crystal  space group  case  method  remark  result
monoclinic HfO2  -  F-H pair (F_O–H_i), O site with Hf coordination number 3 and average bond distance 2.08 Å, supercell moment 1 μB for charge -1, 0 μB for charge -2, metastable atomic arrangement for charge -2  HSE06  one charge is never the lowest (negative U); one charge would lose its carrier to a band; the host also self-traps holes; such values missed their lab check  emission linewidth at 0 K for hole capture by the -2 charge state 0.49 eV
4H-SiC  -  vacancy-vacancy pair (V_C–V_C), on two quasi-cubic C lattice sites, total spin moment 1 μB in the -1 charge state and 0 μB in the -2 charge state  HISS  such values missed their lab check  emission linewidth at 0 K for hole capture by the -2 charge state 0.37 eV
low quartz (SiO2)  -  Nb incorporated on the Si sublattice, spin-polarized, total moment 0 μB at charge state +1 and 1 μB at charge state 0  DD-r2SCAN  such values missed their lab check  emission linewidth at 0 K for hole capture by the 0 charge state 0.67 eV
β-Si3N4  -  Rh interstitial defect, spin-polarized, total moment 1 μB at charge state -2 and 0 μB at charge state -3  r2SCAN  one charge is never the lowest (negative U); the same atoms are lower as another defect; such values missed their lab check  emission linewidth at 0 K for hole capture by the -3 charge state 0.52 eV
diamond cubic Si  Fd-3m  Au on Si's site next to interstitial F, net spin 1 μB at charge +1 and 2 μB at charge 0  HISS  it has rearranged away from the named sites; the spin is unsure; such values missed their lab check  free-to-bound emission linewidth at 0 K (electron capture in charge state +1) 0.09 eV; emission linewidth at 0 K for hole capture by the 0 charge state 0.10 eV
α-GaN  -  F incorporated on the N sublattice, spin-polarized, total moment 1 μB at charge state +1 and 0 μB at charge state 0  HISS  one charge is never the lowest (negative U); such values missed their lab check  emission linewidth at 0 K for hole capture by the 0 charge state 0.46 eV